Compound	System	Functional	Remark	Result
amorphous indium-zinc oxide (1:2 In:Zn)	Zn atom (neighbours O at 1.94, 1.96 and 2.03 Å; H at 1.66 Å; nearest metal Zn at 2.95 Å; 1.66 Å from the defect) at an O vacancy holding one H (charge +1; as H on metal; the missing O was bonded to 4 Zn; nearest metals Zn at 1.8 Å, Zn at 1.8 Å, Zn at 2.0 Å, Zn at 2.4 Å and Zn at 3.1 Å)	HSE06 on r2SCAN geometries	such values missed their lab check; a learned potential made the glass	⁶⁷Zn NMR quadrupolar coupling parameter C_Q -13.9 MHz; electric field gradient asymmetry parameter 0.77
amorphous Ga-Zn oxide (Ga:Zn = 1:5)	Zn atom (bonded to 4 O at 1.92 to 2.05 Å) (the lower in coupling of 2 such), defect-free, quenched sample 6	HSE06 on r2SCAN geometries	such values missed their lab check; a learned potential made the glass	⁶⁷Zn NMR quadrupolar coupling parameter C_Q 13.1 MHz